Computed values

Calculations on LaLuSc$_{2}$O$_{6}$ (P$\bar{3}$m1) with DFT (PBE) yield a CBM effective mass of 0.92 m_0.
With DFT (r2SCAN), we obtain for Na$_{3}$LiNb$_{4}$O$_{12}$ (C2) a CBM effective mass of 3.04 m_0.
With DFT (PBEsol), we obtain for GaAlO3 (P21) (-0.75% uniaxial strain along [100]) a CBM effective mass of 0.41 m_0.
Calculations on AlSc3O6 (R3) (+3% uniaxial strain along [0001], other dimensions held) with AM05 (remark: doubtful) yield a CBM effective mass of 2.38 m_0.
With GLLB-SC, we obtain for a sheet of molybdenum disulfide (+2.4% in-plane biaxial strain) a CBM effective mass of 0.37 m_0.
With DFT (PBEsol), we obtain for Mg$_{3}$F$_{2}$Br$_{4}$ (I4/mmm) (biaxially strained by +1.2% in the (001) plane) a CBM effective mass of 0.37 m_0.
With DFT (LDA), we obtain for a sheet of ordered Hf$_{0.5}$Zr$_{0.5}$Se$_{2}$ (remark: doubtful: the gap is so narrow that the bands may be inverted) a CBM effective mass of 0.28 m_0.
With DFT (PBEsol), we obtain for Zr$_{3}$GeO$_{8}$ (Amm2) (in the Zr$_{3}$HfO$_{8}$ lattice) a CBM effective mass of 0.68 m_0.
With DFT (PBEsol), we obtain for ordered CdS$_{0.8}$Se$_{0.2}$ (Imm2) (-1.2% uniaxial deformation along [001]) a CBM effective mass of 0.10 m_0.
Calculations on InGa2Al2As5 (I-4m2) (+3% biaxial strain in the (001) plane) with DFT (PBEsol) (remark: doubtful: the gap is so narrow that the bands may be inverted) yield a CBM effective mass of 0.03 m_0.
Calculations on Ge$_{2}$ZrSnO$_{6}$ (Fm$\bar{3}$m) with mBJ yield a CBM effective mass of 0.37 m_0.
When unstrained C (diamond, Fd-3m) is measured, the electron mass is 0.386 m_e (single crystal, conductivity, time-resolved cyclotron resonance). With DFT (PBE), we obtain for cubic diamond (carbon) (biaxially strained by -1.5% in the (001) plane) a CBM effective mass of 0.40 m_0.
Calculations on Ga$_{4}$AlPAs$_{4}$ (I$\bar{4}$m2) with DFT (PBEsol) yield a CBM effective mass of 0.06 m_0.
With DFT (PBE), we obtain for hexagonal yttrium oxide (P$\bar{3}$m1) (under 5 GPa) a CBM effective mass of 0.81 m_0.
With DFT (PBEsol), we obtain for ordered Ga$_{0.5}$Al$_{0.5}$N (P3m1) (biaxially strained by -1.5% in the (0001) plane) a CBM effective mass of 0.25 m_0.
Calculations on Sr2TiMnO6 (Fm-3m) with DFT (PBE) (remark: doubtful) yield a CBM effective mass of 0.54 m_0.
As measured, SiC (α, P63mc) has an electron mass of 0.6 m_e (averaged effective mass). With DFT (LDA), we obtain for 24R-SiC (R3m) a CBM effective mass of 0.44 m_0.
With DFT (PBE), we obtain for Sc$_{2}$AlGaO$_{6}$ (R3) (biaxially strained by +2.4% in the (0001) plane) a CBM effective mass of 0.61 m_0.
With RPBE, we obtain for LaLuAl2O6 (P4/mmm) a CBM effective mass of 0.57 m_0.
Calculations on Ba$_{2}$ZrPbO$_{6}$ (Fm$\bar{3}$m) (under biaxial strain of +1.5% in the (111) plane, other dimensions fixed) with DFT (PBE) yield a CBM effective mass of 0.36 m_0.
With r2SCAN+D3(BJ), we obtain for Cd$_{5}$HgS$_{2}$Se$_{4}$ (P3m1) a CBM effective mass of 0.08 m_0.
Calculations on monoclinic gallium(III) sulfide (Cc) with DFT (PBEsol) yield a CBM effective mass of 0.23 m_0.
With DFT (r2SCAN), we obtain for CaReH$_{9}$ (P6$_{3}$/mmc) a CBM effective mass of 1.49 m_0.
Calculations on ScLaLuAlO$_{6}$ (R3) (in the ScLaBiAlO$_{6}$ lattice) with DFT (LDA) (remark: doubtful) yield a CBM effective mass of 1.38 m_0.